## monoclinic ZrO₂ (P2₁/c, #14), complex formed by substitutional magnesium on the zirconium site and hydrogen at an interstitial site, charge -1, C1 symmetry, local vibrational mode: the highest of 2, mainly a stretch of O-H
PBEsol at r2SCAN's lattice results
remark: rough, as the stretch pulls hard on its neighbours
wave number within the harmonic approximation: 2921 cm⁻¹

## the gas-phase dissociation IrH(PF3)2 → Ir(PF3)2 + H
ωB97M-V//ωB97X-D3(BJ) results
remark: not checked against measurements
ΔE_diss(0 K): 3.25 eV

## monoclinic HfO₂ (P2₁/c, #14), substitutional copper on the hafnium site, net spin moment: 2 μB for charge +1, 1 μB for charge 0
DD-r2SCAN results
remark: the same atoms are lower as another defect; the spin is unsure
mass-weighted structural difference ΔQ = (Σ mi ΔR_i²)^½ between charge states +1 and 0: 3.26 amu^½ Å
largest atomic displacement between the +1 and 0 charge states: 0.18 Å

## reaction RuCl₄* + AlH₂* → AlH₂Cl* + RuCl₃* on the Al-terminated RuAl(100) surface
harmonic transition-state theory on RPBE//rev-vdW-DF2 results
log10 k_fwd (s⁻¹ per site, unit coverages) at 200 °C: 3.4
log10 k_fwd (s⁻¹ per site, unit coverages) at 300 °C: 5.1
log10 k_fwd (s⁻¹ per site, unit coverages) at 400 °C: 6.2